We ran r²SCAN+rVV10 on tetrakis(ethylmethylamido)hafnium adsorbed on H-terminated Si0.5Ge0.5(100)-(2×1) (one H per dimer atom) (1.22 nm² cell) (remark: crowded by its periodic images; one random arrangement of the alloy) and found that its minimum interatomic distance between H of the adsorbed molecule and Ge of the substrate surface is 3.06 Å.